First-principles data

[LDA] Cd2SnSe2S2 [Fmm2]: excess enthalpy over a mechanical mixture of I-42m Cd2SnSe4 and I-42m Cd2SnS4 = 0.170 meV per atom